DFT results

We ran HSE06 on r²SCAN geometries on a Ga atom (bonded to 4 O at 1.80 to 1.90 Å) in amorphous InGaZnO4 (cooled at 3 K/ps) (defect-free, quenched sample 7) (remark: such values missed their lab check; a learned potential made the glass) and found that its quadrupole coupling C_Q of ⁷¹Ga is 18.9 MHz.